Computed values

(301) orthorhombic Zr₅Pt₂In₄ surface (space group Pnnm) by r²SCAN → work function 4.1 eV
Mn3Rh4Pd2In2Sn (space group Pmmn), (001) surface by r²SCAN → work function 4.6 eV
Hf2V2Si3 (space group P21/c), (210) surface by r²SCAN → work function 4.5 eV
(111) tetragonal Zr₂VSi₂ surface (space group P4/mbm) by r²SCAN → work function 4.2 eV
(101) orthorhombic ThMnB₂ surface (space group Pnma) by r²SCAN → work function 2.5 eV
(311̄) monoclinic HfAu₉ surface (space group C2/m) by r²SCAN → work function 5.0 eV
(112) orthorhombic ZrIn surface (space group Cmcm) by GGA-PBEsol → work function 4.0 eV
(150) orthorhombic Sc₂PtGe₆ surface (space group Cmmm) by r²SCAN → work function 4.1 eV
(221) monoclinic Sc₂NiGe₆ surface (space group C2/m), no spin by r2SCAN+rVV10 → work function 4.4 eV
(201) monoclinic iron monosilicide surface (space group C2/m) by r²SCAN → work function 4.2 eV
NaMoO3 (space group Pnma), (110) surface by r²SCAN → work function 4.0 eV
(110) cubic Fe₆CuAlC surface (space group F4̄3m) by r²SCAN → work function 4.3 eV